Simulation summary

Q: What does r2SCAN+rVV10 give for the removal of one surface atom as AlI(g) on Al(111) + 3.6 I/nm² (adsorbed on the bare surface) (surface unit cell of 0.83 nm²) (remark: not checked against measurements; an upper bound)?
A: The removal energy at the easiest site found, with any ligands taken from the surface is 2.93 eV.

Q: What does RPBE//r2SCAN+rVV10 give for the reaction SiH2(g) + H* → SiH3* (insertion in a surface bond) at a surface Si atom at a step's edge on H-passivated 4H-SiC(000-1) surface with bilayer steps (surface cell area 2.62 nm²) (remark: not checked against measurements; a structure isn't fully relaxed)?
A: The pre-reaction adsorption energy, negative when bound is -0.64 eV and the reaction energy relative to the separated reactants is -1.96 eV.

Task: estimate the RPBE//rev-vdW-DF2 result for the reaction SiCl3N(CH3)2* → SiCl2N(CH3)2* + Cl* on Co/Si-terminated CoSi2(110).
Answer: saddle-point energy with respect to the gaseous reactant 1.20 eV

Q: What does RPBE//rev-vdW-DF2 give for the reaction N2H4* + F* → NH2NH* + HF* on Ir(111) (remark: a lower minimum lies just before the saddle; the top lies below the separated reactants or products)?
A: The ΔE‡ from the separately adsorbed reactants is -0.20 eV.

Q: What does PBEsol give for a 5-atom Cu cluster on θ-TaN(0001) terminated by one monolayer of NH in the next N positions (before reaction with the surface) (remark: the same calculation in r2SCAN+rVV10 missed its lab check; a lower flat form between the capping groups may have been missed; an idealized termination)?
A: The energy of the heaped or upright form less the flat-lying form is -1.70 eV.

Q: What does transition-state theory on RPBE//r2SCAN+rVV10 give for the reaction O-Sn(NMe2)3* + H → O-Sn(NMe2)2* + HNMe2 (ligand's removal by a hydrogen atom; following O-H* + Sn(NMe2)4 → O-Sn(NMe2)3* + HNMe2; the grafted Sn is bonded to one O of the surface) on α-cristobalite SiO2(101) with single silanols (one OH per surface Si) at 4.9 per nm² (surface cell area 1.63 nm²) (remark: not checked against measurements; a barrierless path may exist; a lower path may exist; the surface has already gained unpaired spins)?
A: The log10(k/s⁻¹) from the adsorbed state at 100 °C is 4.8, the log10(k/s⁻¹) from the adsorbed state at 200 °C is 6.6, the log10(k/s⁻¹) from the adsorbed state at 300 °C is 7.8 and the log10(k/s⁻¹) from the adsorbed state at 400 °C is 8.6.

Task: estimate the PW6B95-D3(BJ)//ωB97X-D3(BJ) result for the gas-phase reaction HfCpCl3 + Si(NH2)(OSiH3)3 → Hf(NHSi(OSiH3)3)Cl3 + CpH (second reactant: a molecular model of an amino group on oxide; surface modeled: silicon oxynitride) (remark: not checked against measurements; the new group bends back onto the metal, which a surface may not allow).
Answer: enthalpy of reaction at 298 K 45.7 kJ/mol

Q: What does RPBE//rev-vdW-DF2 give for an adlayer of (CH3)3CN on Si-terminated Mo5Si3(110) (1.68 nm² cell) (remark: not checked against measurements)?
A: The adlayer energy of formation normalized per adsorbate, 4.2 adsorbates per nm², reference gases CH4, NH3 and H2 is 4.41 eV.

Task: estimate the ωB97M-V//ωB97X-D3(BJ) result for gaseous Fe(CO)(NO)2 (name: carbonyldinitrosyliron) (remark: spin-contaminated).
Answer: cation relaxation energy (E_relaxed − E_neutral geometry) -0.46 eV and change in anion energy upon geometry optimization from the neutral structure -0.47 eV

Task: estimate the PBEsol result for polar orthorhombic (Pca21) Hf0.5Zr0.5O2 with Ba on 3.12% of the cation sites and compensating vacancies on 1.56% of the O sites (biaxially strained (-3%) (001) film, one Zr16Hf15BaO63 special quasi-random supercell, monodomain state, direction 1 the long axis and direction 3 the polar axis, with P measured from fluorite) (remark: not checked against measurements; functionals disagree widely).
Answer: effective d33 of a film clamped by its substrate, along the film normal -1.63 pm/V

Q: What does RPBE on rescaled PBEsol geometries give for the crystal surface cut parallel to the (1 1 -1) plane of MoSi2 (molybdenum disilicide) (C11b structure, unreconstructed, vicinal to (110), lowest-energy edge termination in PBEsol at midway chemical potentials, whose least coordinated atom is Si with 5 neighbours, with 1 more Si atom per period than the crystal and its terraces would have) (remark: not checked against measurements)?
A: The work function Φ is 4.24 eV.

Q: What does r2SCAN+rVV10 give for the reaction Hf(NMe2)4 → HfC8H24N4(H)* (in which the surface's O-H bond parts, with what it took from the surface in brackets; Hf(NMe2)4 = tetrakis(dimethylamido)hafnium) at a full inhibitor layer of bis(dimethylamino)dimethylsilane (bound by SiMe2(NMe2)2 + H* → SiC4H12N* + C2H7N; 1.7 per nm²) on amorphous HfO2 film surface with an areal OH density of 6.7/nm² (1.19 nm² surface unit cell) (remark: one patch of a glass that a learned potential made)?
A: The reacting N–H bond distance at the saddle point is 1.24 Å and the reacting O–H bond distance at the saddle point is 1.27 Å.

Q: What does CCSD(T)//ωB97X-D3(BJ) give for dissociative electron ionisation of an isolated CH2FCN molecule into CH2CN⁺, atomic fluorine and 2 outgoing electrons (parent molecule: fluoroacetonitrile)?
A: The thermochemical reaction threshold ΔE(0 K) is 14.44 eV.

Task: estimate the HSE06-D3(BJ)//r2SCAN+rVV10 result for the reaction SiH3* → SiH2* + H* (decomposition of an adsorbed fragment; the group's H moves to a surface Si atom that is three or more bonds from its site, and its Si atom bonds to a surface Si atom that is two bonds from its site) at the two atoms of one dimer (Ge-SiH3 and Ge-H) on otherwise clean Si(001)-2×1 (2.36 nm² cell) (remark: not checked against measurements; a bare dimer is flat rather than buckled in some state).
Answer: reaction energy -0.59 eV and reaction energy into the product at the optimal site identified -0.87 eV

Task: estimate the RPBE//rev-vdW-DF2 result for an adlayer of RhCp on Rh(211) (1.78 nm² surface supercell) (remark: not checked against measurements).
Answer: average formation energy per adsorbate at a coverage of 0.6 nm⁻², relative to bulk Rh and gas-phase CH4 and H2 5.56 eV, average formation energy per adsorbate at a coverage of 1.1 nm⁻², relative to bulk Rh and gas-phase CH4 and H2 5.55 eV, average formation energy per adsorbate at a coverage of 1.7 nm⁻², relative to bulk Rh and gas-phase CH4 and H2 5.89 eV, average formation energy per adsorbate at a coverage of 2.2 nm⁻², relative to bulk Rh and gas-phase CH4 and H2 5.86 eV, average formation energy per adsorbate at a coverage of 2.8 nm⁻², relative to bulk Rh and gas-phase CH4 and H2 5.99 eV and average formation energy per adsorbate at a coverage of 3.4 nm⁻², relative to bulk Rh and gas-phase CH4 and H2 6.19 eV

Q: What does r2SCAN give for an O atom (bonded to 1 Ga and 3 Zn at 1.87 to 2.06 Å) (the higher in coupling of 2 such) in amorphous gallium zinc oxide with an atomic Ga:Zn ratio of 1:5 (pristine, quenched model 1) (remark: such values missed their lab check; a learned potential made the glass)?
A: The ¹⁷O QCC (C_Q) is 2.19 MHz and the asymmetry parameter of the nuclear quadrupole interaction is 0.63.

Task: estimate the PBEsol result for polar orthorhombic (Pca21) ZrO2 with Ca on 3.12% of the cation sites and compensating vacancies on 1.56% of the O sites ((001) film at +3% biaxial strain, one quasi-random Zr31CaO63 cell, uniform polarization reversal with oxygen crossing the cation planes, through Pbcm) (remark: not checked against measurements).
Answer: polarization switching barrier 144.5 meV per formula unit, energy of the switched state referenced to the as-built state, dopants staying on the same sites 0.0 meV per formula unit and ½ΔP on switching, c-axis component 71.0 μC/cm²

Q: What does HISS give for O-deficient site (V_O) with 2 H added, close to the a-SiO2/a-InGaZnO4 interface (0.8 angstroms inside the InGaZnO4 (amorphous) from interface 1) (remark: one site in one model; the passivant doesn't stay bonded at the defect; includes a wider rearrangement of the stack; an unsure charge correction; its depth differs with its charge; the same calculation in HSE06 missed its lab check)?
A: The thermodynamic charge-state transition energy (+4/+2) measured from the valence band top of amorphous InGaZnO4 is 3.42 eV.

Q: What does r2SCAN give for a self-supporting film (orientation (110), thickness 0.68 nm) of tetragonal WSi2 (tungsten disilicide) (I4/mmm) (3-atomic-layer slab, ordered N adsorption on the top side at a coverage of 5.6 × 10¹⁴ atoms/cm²) (remark: not checked against measurements)?
A: The E_ads per N atom (vs. ½ N2, negative = exothermic, ZPE excluded) is -0.48 eV.

Q: What does PBEsol + Boltzmann transport with a constant mean free path give for cubic Laves phase Al2La (Fd-3m) (r2SCAN structure) (remark: the same calculation in r2SCAN missed its lab check)?
A: The Hall carrier concentration n_H at 295 K (from the magnitude of the mean R_H) is 3.20 ×10²² cm⁻³ and the carrier Hall mobility normalised to a mean free path of 1 nm at 295 K is 1.23 cm² V⁻¹ s⁻¹.

Q: What does optB88-vdW//rev-vdW-DF2 give for the reaction cyclo[CH2CH2CH2CH2CH2]* → cyclo[CH2CH2CH2CH2CH]* + H* on Hf/N-terminated HfN(100) (remark: not checked against measurements; the program warned about an electronic state)?
A: The energy of reaction with all species adsorbed separately is -0.34 eV.

Task: estimate the harmonic transition-state theory on optB88-vdW//rev-vdW-DF2 result for the dissociation of adsorbed HCO into adsorbed CO and H on the Ni/Si-terminated NiSi(111) surface (remark: the same calculation in rev-vdW-DF2 missed its lab check on barriers; a much lower path may exist).
Answer: log₁₀ of the forward rate constant k_f (s⁻¹) at 200 °C -0.2, log₁₀ of the forward rate constant k_f (s⁻¹) at 300 °C 2.4, log₁₀ of the forward rate constant k_f (s⁻¹) at 400 °C 4.2 and log10 k_b (s⁻¹ per site, unit coverages) at 300 °C 4.6

Q: What does HSE06 give for interstitial Ru in rhombohedral YOF (R-3m)?
A: The nearest-neighbour Ru–O distance, charge state +5 is 1.96 Å, the nearest-neighbour Ru–O distance, charge state +4 is 2.00 Å, the nearest-neighbour Ru–O distance, charge state +3 is 2.10 Å, the nearest-neighbour Ru–O distance, charge state +2 is 2.15 Å, the nearest-neighbour Ru–O distance, charge state +1 is 2.18 Å and the nearest-neighbour Ru–O distance, charge state 0 is 2.36 Å.

Task: estimate the HSE06 on r2SCAN geometries result for the O atom (of those within 4 Å) whose 1s level changes most at an O vacancy holding one H (charge +1) in amorphous InGaZnO4 (cooled at 3 K/ps) (remark: such values missed their lab check; a learned potential made the glass; some sites include a lasting rearrangement of the glass).
Answer: mean abs(C_Q) of ¹⁷O over 21 sites 3.80 MHz, smallest absolute ¹⁷O quadrupole coupling constant C_Q among 21 sites 1.85 MHz, largest absolute ¹⁷O quadrupole coupling constant C_Q among 21 sites 6.49 MHz, 1σ width of the distribution of oxygen-17 quadrupolar coupling (C_Q) magnitudes over 21 sites 1.28 MHz, ¹⁷O NMR quadrupolar coupling magnitude abs(C_Q), averaged over the 3 sites with 2 O–In and 1 O–Ga bonds each 3.97 MHz and ¹⁷O NMR quadrupolar coupling magnitude abs(C_Q), averaged over the 3 sites with 1 O–In and 2 O–Ga bonds each 5.21 MHz

Task: estimate the ωB97M-V//ωB97X-D3(BJ) result for the gas-phase dissociation BHMeCl⁻ → BMeCl⁻ + H (remark: not checked against measurements; the ion is at best metastable).
Answer: dissociation energy at 0 K 3.49 eV

Task: estimate the transition-state theory on rev-vdW-DF2//r2SCAN+rVV10 result for the reaction MoCl5 → MoCl4* + Cl* at a full inhibitor layer of aniline (bound by aniline + OH* → C6H6N* + H2O; 3.9 per nm²) on amorphous Ta2O5 film surface with an areal OH density of 4.7/nm² (in-plane cell area 1.27 nm², pressure of the gas 10 Pa) (remark: not checked against measurements; from a constrained structure, not a true saddle; its electronic state is in doubt; one patch of a glass that a learned potential made; the adsorbed precursor is ionized, so this holds only at about one per cell; the constraint may raise the top; the slab has a lower form; with estimated vibrations).
Answer: log10(k/s⁻¹) from the adsorbed state at 400 °C -5.4

Q: What does DD-r2SCAN give for the germanium–hydrogen complex (Ge_Ga–H_i) in GaN (gallium nitride) (M_tot = 0 μ_B at q = +2, M_tot = 1 μ_B at q = +1, metastable state at q = +2) (remark: one charge is never the lowest (negative U); the pair isn't bound at some charges; such values missed their lab check)?
A: The lattice relaxation energy in charge state +2, starting from the relaxed structure of charge state +1 is 1.34 eV, the electron–phonon coupling strength (Huang–Rhys factor) in charge state +2, from the geometry of charge state +1 is 44, the accepting-mode phonon energy ħΩ for charge state +2, along the +2/+1 configuration coordinate is 28 meV, the accepting-mode phonon energy ħΩ for charge state +1, along the +2/+1 configuration coordinate is 29 meV and the emission FWHM at 0 K for hole capture in charge state +1 is 0.40 eV.

Q: What does PBEsol (partly with r2SCAN force constants) + T-matrix and Boltzmann transport give for an arsenic dopant on a boron site in cubic boron phosphide (charge state 0, 1×10²⁰ defects per cm³) (remark: the same calculation in r2SCAN missed its lab check; rough, as its electronic state depends on the k-points)?
A: The 300 K lattice thermal conductivity with phonon MFPs boundary-limited to 20 nm is 25.5 W/m-K, the 300 K lattice thermal conductivity with phonon MFPs boundary-limited to 100 nm is 53.6 W/m-K and the 300 K lattice thermal conductivity with phonon MFPs boundary-limited to 1000 nm is 82.9 W/m-K.

Q: What does LAK on r2SCAN geometries give for an O atom (bonded to 1 In and 2 Ga; 3.27 Å from the defect) at interstitial H (charge +1; as a hydroxyl; nearest metals Zn at 2.5 Å, Zn at 2.7 Å, Zn at 2.8 Å, In at 2.9 Å and Ga at 3.6 Å) in a-InGaZnO (In:Ga:Zn = 4:2:3) (remark: such values missed their lab check; a learned potential made the glass; the sign means little, as η is near 1)?
A: The ¹⁷O QCC (C_Q) is -4.75 MHz.

Q: What does harmonic transition-state theory on RPBE//rev-vdW-DF2 give for the reaction Mo((CH3)3CN)2(N(CH3)2)2* → Mo((CH3)3CN)2(N(CH3)2)* + N(CH3)2* on Mo(110) precovered with 3.4 N(CH3)2 per nm² (1.75 nm² cell) (remark: may be too fast, as any rise to the separated fragments isn't counted)?
A: The common logarithm of the reaction probability per surface collision from the gas phase at 300 °C, layer blocking not included is -67.8.

Q: What does rev-vdW-DF2 give for Ni(iPr-dad) adsorbed on Ni(111) (iPr-dad: 1,4-diisopropyl-1,4-diazabutadiene) (remark: this method missed its lab check)?
A: The formation energy relative to Ni(s), CH4(g), NH3(g) and H2(g) is 6.41 eV.

Q: What does PBE0-D3(BJ)/SMD//B3LYP-D4 give for the reaction of H3PO4(aq) with the low-k SiOCH model cluster Si(OSiH3)(CH3)2-OSiH3 that cleaves the Si–O bond (3 additional explicit water molecules, 1 M etchant, direct pathway without adduct formation) (remark: this method missed its lab check)?
A: The Gibbs free energy barrier at 25 °C (largest rise from the reactants or any preceding minimum) is 94.3 kJ/mol and the log₁₀(k_TST/s⁻¹) per bond (25 °C, [etchant] = 1 M) is -3.7.